DFT results

single Ca atom on unsupported 1H-phase MoSe2 monolayer with a Mo vacancy and three of the Se atoms bonded to it also missing, cut from the upper face; rev-vdW-DF2 on r2SCAN+rVV10 geometries (remark: the same calculation in r2SCAN+rVV10 missed its lab check); binding energy (at its deepest site, against the free atom, positive if bound) 3.84 eV; energy relative to an adatom on the pristine sheet (at its deepest site) -2.83 eV
elementary step CH3CH2OH* → CH3CH2O* + H* on the Rh(111) surface precovered by 2.5 Me-amd nm⁻², 1.57 nm² cell, Me-amd: N,N'-dimethylacetamidinate; harmonic transition-state theory on optB88-vdW//rev-vdW-DF2 (remark: the same calculation in rev-vdW-DF2 missed its lab check on clean surfaces' barriers); log10 of the forward rate constant in s⁻¹ (200 °C) 5.8; log10 of the forward rate constant in s⁻¹ (300 °C) 6.9; log10 of the forward rate constant in s⁻¹ (400 °C) 7.6; log10 of the backward rate constant in s⁻¹ (300 °C, per site at unit coverages) 6.6
clean Mo(110) surface, band of the antisymmetric Mo-O stretch of OH bonded to three Mo (one mode per cell) at the reacting site after the step H2O → OH* + H* (H2O dissociates at a bond to H), lateral cell size 1.1 nm²; rev-vdW-DF2 (remark: such values missed their lab check in r2SCAN+rVV10; the product may have lower forms); harmonic wavenumber 302 cm-1
amorphous indium gallium zinc oxide with an atomic ratio of In:Ga:Zn = 1:3:6, O atom (bonded to 2 Ga and 1 Zn; 3.27 Å from the defect) at an O vacancy (charge +2; the missing O was bonded to 1 Ga and 3 Zn; nearest metals Zn at 2.2 Å, Ga at 2.3 Å, Zn at 2.5 Å, Zn at 2.6 Å and Ga at 3.1 Å); HSE06 on r2SCAN geometries (remark: such values missed their lab check; a learned potential made the glass; includes a lasting rearrangement of the glass); quadrupole coupling C_Q of ¹⁷O 4.66 MHz